## tetragonal GeLa2Ni4P3 [P-4m2]
DFT-r2SCAN results
reflectance (450 nm): 43 %
reflectance (550 nm): 44 %
reflectance (633 nm): 47 %
reflectance (650 nm): 46 %

## triclinic Na2Ni2S4Zr [P-1]
DFT-r2SCAN results
electron effective mass: 0.55 electron masses

## antiperovskite Pr3InN [Pm-3m]
r²SCAN+rVV10 results
elastic constant (C11): 165 GPa
elastic constant (C12): 37.8 GPa
elastic constant (C44): 50.8 GPa

## KCu2MoCl8 [P-1]
r²SCAN+U+rVV10 results
volume: 24.7 Å³ per atom